First-principles data

Crystal, Space group, Method, Remark, Highest-frequency Γ mode without LO–TO splitting [cm⁻¹]
monoclinic Ca2LaCu4Ga2, "C2/m, no. 12", PET-OMat-S (machine-learned potential), without LO-TO splitting, 217
monoclinic Cd3ZnS3Te, "Cm, no. 8", Stillinger-Weber (force field), without LO-TO splitting, 411
WCoNi2, I4/mmm, DFT-PBEsol, without LO-TO splitting, 278
tetragonal Ag8Ga, "I4/mmm, no. 139", DFT-PBEsol, without LO-TO splitting, 159
orthorhombic MgOsO4, "Cmmm, no. 65", DFT-PBEsol, without LO-TO splitting, 851
orthorhombic BaMgAg, "Pnma, no. 62", DFT-PBEsol, without LO-TO splitting, 183
orthorhombic Cd4ZnS5, "Imm2, no. 44", DFT-PBEsol, without LO-TO splitting, 310
trigonal La2Pd4InAl, "P-3m1, no. 164", DFT-PBEsol, without LO-TO splitting, 244
rhombohedral Pd2CuSn4, "R-3m, no. 166", DFT-PBEsol, without LO-TO splitting, 223
tetragonal RbClF, "I4/mmm, no. 139", DFT-PBEsol, without LO-TO splitting, 425
tetragonal NbNi4Al5, "P4/mmm, no. 123", DFT-PBEsol, without LO-TO splitting, 366
MgSi2O5, Cmcm, SevenNet-l3i5+D3(BJ) (machine-learned potential), without LO-TO splitting, 906
orthorhombic Fr5Br4I, "Immm, no. 71", DFT-PBEsol, without LO-TO splitting, 83
rhombohedral KCrSeTe, "R3m, no. 160", DFT-PBEsol, without LO-TO splitting, 241
GaAl4N2As3, R3m, PET-OMAD-S (machine-learned potential), without LO-TO splitting, 701
tetragonal CaMg4La5, "P4/mmm, no. 123", DFT-PBEsol, without LO-TO splitting, 207
tetragonal Sc2ZrPd, "P4/mmm, no. 123", SevenNet-0 (machine-learned potential), doubtful: it relaxed to a cell whose proportions differ from the given one's by over 8%; without LO-TO splitting, 148
CsNaCd2Sb2, P-3m1, DFT-PBEsol, without LO-TO splitting, 176
orthorhombic Mn2Fe2Co, "Fmmm, no. 69", DFT-r2SCAN, doubtful: it relaxed to a cell whose proportions differ from the given one's by over 8%; without LO-TO splitting, 269
monoclinic KSnFI2, "P2_1/m, no. 11", rVV10, without LO-TO splitting, 369
monoclinic Cu2CdSiSe3Te, "Cm, no. 8", PET-OMat-S (machine-learned potential), without LO-TO splitting, 376
MgIrZn2, I-4m2, DFT-PBEsol, without LO-TO splitting, 321
tetragonal PdAl4Si, "I4_1/amd, no. 141", DFT-PBEsol, without LO-TO splitting, 362
monoclinic Sr4Sn2Bi5, "P2/m, no. 10", DFT-PBEsol, without LO-TO splitting, 159
RhPt2Zn, R-3m, DFT-PBEsol, without LO-TO splitting, 236
Sr2InSn, Fm-3m, PET-OMat-S (machine-learned potential), without LO-TO splitting, 105
SrRuSi2, P21/m, PET-OMAD-S (machine-learned potential), without LO-TO splitting, 419
Y5P4S, I4/m, SevenNet-0 (machine-learned potential), without LO-TO splitting, 293
monoclinic Ga4AlP4Sb, "Cm, no. 8", SevenNet-l3i5 (machine-learned potential), without LO-TO splitting, 402
trigonal Rb3HCl2, "P-3m1, no. 164", DFT-PBEsol, without LO-TO splitting, 584
TiNb4, C2/m, PET-OMAD-S (machine-learned potential), without LO-TO splitting, 187
rhombohedral Mn3Co3Si2, "R3m, no. 160", DFT-PBEsol, without LO-TO splitting, 346